Simulation summary

Q: What does r2SCAN and r2SCAN+rVV10 give for ScPSe<sub>2</sub>S<sub>2</sub> (P-1)?
A: The low-frequency dielectric constant is 9.4.

Task: estimate the r2SCAN+rVV10 and r2SCAN result for TlLiHPO<sub>3</sub> (C2) (remark: signs depend on the cell's orientation).
Answer: piezoelectric matrix element e<sub>34</sub> (stress-charge form) -0.08 C m⁻² and piezoelectric matrix element e<sub>36</sub> (stress-charge form) 0.01 C m⁻²